Simulation summary

formula  case  theory  result
[WO₂F₄]3− in water  distorted octahedral, doublet  B3LYP-D4/C-PCM with no outer waters  zero-point energy correction 30.0 kJ/mol; tungsten coordination number (CN) 6
aqueous species Cu(C₅H₇O₂)₂⁻  distorted trigonal planar, singlet, ligand bound by 1 C and 2 carbonyl O; ligand, in any protonation state: acetylacetonate  B3LYP-D4/C-PCM with no outer waters  zero-point energy correction 579.4 kJ/mol; copper coordination number (CN) 3